DFT results

compound  symmetry  system  theory  density of states within about 0.4 eV of the Fermi energy [states/eV per atom]
LaZn5Ga7  C2  neutral Zn vacancy (next to 6 Ga and 4 Zn), 26-atom cell  hybrid DFT (HSE06)  0.298